Simulation summary

HSE06 run on Mg3Zn3S4Se2 (P3m1) finished: calculated band gap = 3.08 eV
evGW@r²SCAN run on C7H10Se5 (P1) finished: calculated band gap = 3.95 eV
HSE06 run on SnBa4Br10 (I4/m) finished: calculated band gap = 4.42 eV
DD-RSH-CAM run on AgNaSe (Cmme) finished: calculated band gap = 3.41 eV
r²SCAN+D4 run on alpha-CO, under uniaxial strain of -1.2% in the [001] direction (remark: doubtful: the cells may differ in a second way, such as a distortion that only some of them made, so their differences needn't come from the stated change) finished: calculated band gap = 6.20 eV
optB88-vdW run on PtFeBa2N (P4/mmm), at p = 4 GPa finished: calculated band gap = 0.00 eV
optB88-vdW run on ZnIrCrTi (F-43m), under uniaxial strain of -3% in the [001] direction finished: calculated band gap = 0.00 eV
HSE06 run on Al2CuIr (Cmme), at p = 1.5 GPa finished: calculated band gap = 0.00 eV